Computed values

Within scalar-relativistic MP2, an isolated Os⁰–Ir⁰ atom pair (lowest state found, E(AB) − E(A) − E(B)) (remark: not checked against measurements; lacks spin-orbit coupling, which matters here) is found to have an energy relative to the separated atoms at R = 1.1 Å of 181.4 eV, an energy relative to the separated atoms at R = 1.2 Å of 108.7 eV, an energy relative to the separated atoms at R = 1.3 Å of 63.61 eV, an energy relative to the separated atoms at R = 1.4 Å of 35.71 eV and an energy relative to the separated atoms at R = 1.5 Å of 18.48 eV. Within scalar-relativistic LDA, an isolated Lu⁰–Ta⁰ atom pair (lowest state found, E(AB) − E(A) − E(B)) (remark: not checked against measurements) is found to have an energy relative to the separated atoms at R = 0.4 Å of 9839.9 eV, an energy relative to the separated atoms at R = 0.45 Å of 6831.4 eV, an energy relative to the separated atoms at R = 0.5 Å of 4824.2 eV, an energy relative to the separated atoms at R = 0.6 Å of 2467.3 eV, an energy relative to the separated atoms at R = 0.7 Å of 1314.1 eV and an energy relative to the separated atoms at R = 0.8 Å of 738.1 eV. Within scalar-relativistic ωB97M-V, an isolated pair of neutral Hf and Hg atoms (lowest electronic state found, relative to the separate atoms) (remark: not checked against measurements) is found to have an energy relative to the separated atoms at R = 0.45 Å of 7616.2 eV, an energy relative to the separated atoms at R = 0.5 Å of 5353.2 eV, an energy relative to the separated atoms at R = 0.6 Å of 2719.0 eV, an energy relative to the separated atoms at R = 0.7 Å of 1496.0 eV, an energy relative to the separated atoms at R = 0.8 Å of 861.2 eV and an energy relative to the separated atoms at R = 0.9 Å of 512.8 eV. an isolated Re⁰–Os⁰ atom pair (lowest state found, E(AB) − E(A) − E(B)) was studied in scalar-relativistic r2SCAN (remark: not checked against measurements), where its energy relative to the separated atoms at R = 0.45 Å equals 7506.0 eV, its energy relative to the separated atoms at R = 0.5 Å equals 5277.9 eV, its energy relative to the separated atoms at R = 0.6 Å equals 2660.9 eV, its energy relative to the separated atoms at R = 0.7 Å equals 1447.2 eV, its energy relative to the separated atoms at R = 0.8 Å equals 821.7 eV and its energy relative to the separated atoms at R = 0.9 Å equals 478.4 eV. Within scalar-relativistic MP2, an isolated La⁰–Pb⁰ atom pair (lowest state found, E(AB) − E(A) − E(B)) (remark: not checked against measurements; lacks spin-orbit coupling, which matters here) is found to have an energy relative to the separated atoms at R = 2.2 Å of 1.832 eV, an energy relative to the separated atoms at R = 2.4 Å of -0.538 eV and an energy relative to the separated atoms at R = 2.6 Å of -1.450 eV.